Calculated properties

Within PBEsol on rescaled r2SCAN geometries, decohesion at a (111) layer of cadmium atoms substituting for copper in cubic Cu (Fm3̄m) (4.52 Cd atoms/nm² (1 per 4 primitive surface cells), charge-neutral supercell, cleaved between atomic layers 2.06 Å apart) (remark: not checked against measurements) is found to have a change in rigid work of separation per Cd atom relative to the pure crystal of -0.64 eV, a critical stress σc for rigid cleavage, estimated at the r²SCAN peak-stress opening of 20.4 GPa and a peak traction change Δσ_max/σ_max,0 relative to the pure crystal (estimated at the r²SCAN peak opening) of -13.9 %.